Simulation summary

Pt2IBr3 [P1, no. 1], -1% biaxial strain in the (001) plane | r2SCAN | static dielectric constant 6.8
BaHSBr [P6_3mc, no. 186] | PBEsol | static dielectric constant 7.4
CaBiS2Br [C2/m, no. 12] | r2SCAN | static dielectric constant 19.8
BeAl2Te4 [I-4, no. 82] | r2SCAN | static dielectric constant 9.2
K4H3F [I4/mmm], at 6 GPa | PBEsol | static dielectric constant 5.4
BaSeI [Immm], on the lattice of BaTeI | r2SCAN | static dielectric constant 8.1
NaGaIn2Cl6 [R-3, no. 148] | PBEsol | static dielectric constant 18.3
SrO [P63mc], on the lattice of BaO | r2SCAN (remark: doubtful: two programs disagree under PBEsol) | static dielectric constant 12.5; vs measured: unstrained SrO (cubic, Fm-3m): static permittivity = 13.3
SrAl4O7 [C2/c, no. 15], +1% biaxial strain in the (001) plane | PBEsol | static dielectric constant 8.9
LiTaOsPb [F-43m, no. 216] | PBEsol | static dielectric constant 41.9
GaAlP2 [Cm, no. 8], on the lattice of GaAlAs2 | r2SCAN | static dielectric constant 11.5
CaMg7SeSTe6 [Pm, no. 6] | r2SCAN | static dielectric constant 7.4
Al5P4Sb [Cm] | PBEsol (remark: doubtful) | static dielectric constant 11.4
Ba2MgS2Br2 [I4/mmm, no. 139], -1% biaxial strain in the (100) plane | PBEsol | static dielectric constant 13.7
monoclinic ZnWO4, +2.4% uniaxial strain along [001] | r2SCAN | static dielectric constant 19.1; vs measured: unstrained ZnWO4 (P2/c): static permittivity = 16.6
Sr4OSe3 [R-3m] | r2SCAN (remark: doubtful: differences from other cells or methods may come from unequal k-meshes, smearings or other settings) | static dielectric constant 22.9
YLu5WO12 [P1, no. 1] | r2SCAN | static dielectric constant 23.5
GaAl5PAs5 [P3m1] | r2SCAN | static dielectric constant 10.5
Rb2BiSbO4 [C2], -1.5% uniaxial strain along [100] | PBEsol | static dielectric constant 11.1
Li4Sr3SnGeN6 [Cm, no. 8] | r2SCAN | static dielectric constant 21.7
Ba3Sc2Cu2O5S2 [I4/mmm], -1.5% uniaxial strain along [001] | PBEsol | static dielectric constant 23.6
Cs2SrPb2Se4 [C2/m, no. 12] | r2SCAN | static dielectric constant 11.1
BaTiP2O8 [P-3m1, no. 164] | r2SCAN+D3(BJ) | static dielectric constant 14.1
MgCdSeS [Pmm2, no. 25] | PBEsol (remark: doubtful) | static dielectric constant 30.1
GeHf2C3 [P3m1, no. 156] | PBEsol (remark: doubtful) | static dielectric constant 19.8
LiCd2AlS4 [I-42m] | r2SCAN | static dielectric constant 7.9
HfTiSn2C4 [P3m1], -3% biaxial strain in the (11-20) plane | r2SCAN | static dielectric constant 16.9
BeHgS2 [Pmc2_1, no. 26] | r2SCAN+D4 | static dielectric constant 13.0
KBrF2 [P6_3/mmc, no. 194] | LDA | static dielectric constant 5.0
Cs2LiSb [F-43m] | PBEsol (remark: doubtful) | static dielectric constant 19.3
wolframite InTaO4 [P2/c], -0.5% uniaxial strain along [010] | PBEsol | static dielectric constant 18.1
K2MgGeSe4 [I-42m, no. 121] | r2SCAN | static dielectric constant 7.9